compound	case	functional	remark	result
monoclinic hafnium oxide	point defect Bi(Hf), ground-state configuration in each charge state	DD-r2SCAN	not checked against measurements	trap level Et − Ev (+/−) 2.53 eV; pressure coefficient of the (+1/-1) transition level relative to the valence band maximum 34 meV/GPa; d[EC − ε(+1/-1)]/dP -27 meV/GPa
Cl adatom on free-standing monolayer 2H-MoTe2	-	r2SCAN+rVV10	such values missed their lab check	trap level Et − Ev (+/0) 0.18 eV; trap depth Ec − Et (+/0) 0.99 eV; absolute (+1/0) transition level (vacuum level = 0) -4.89 eV; trap level Et − Ev (0/−) 0.44 eV; trap depth Ec − Et (0/−) 0.73 eV; absolute (0/-1) transition level (vacuum level = 0) -4.63 eV